DFT results

At the hybrid DFT (HSE06) level, a substitutional Cr impurity at the In site in ordered In0.125Al0.875N in Cm (alloy with an ordered atomic arrangement) (remark: a charge may not be stable; this method missed its lab check) shows a highest stable charge of 2 e.
According to r2SCAN+rVV10, the reaction O-InMe2* + H2O → O-InMe(OH)* + CH4 (co-reactant's ligand exchange; following O-H* + InMe3 → O-InMe2* + CH4; the grafted In is bonded to one O and one OH of the surface) on hydroxylated rutile-SnO2(110) carrying 4.7 terminal OH nm⁻² and 4.7 bridging OH nm⁻² (A = 1.29 nm² per surface cell) (remark: sensitive to the slab's thickness) has a length of the new In-O bond in the product of 2.07 Å and a length of the new H-O bond in the product of 1.00 Å.